At the rev-vdW-DF2 level, MoO2Cl adsorbed on Si-terminated Mo3Si(110) with 17.7 × 10¹⁴ atoms/cm² of predeposited Si (slab area 1.35 × 10⁻¹⁴ cm² per cell) (remark: the search may have missed a lower arrangement of the layer) shows a closest Mo(ads)–Si(surf) contact of 2.51 Å, a closest O(ads)–Si(surf) contact of 1.62 Å, an intramolecular Mo–Cl bond length of the adsorbed species of 2.30 Å and a longest molybdenum-oxygen bond length in the adsorbate of 2.42 Å.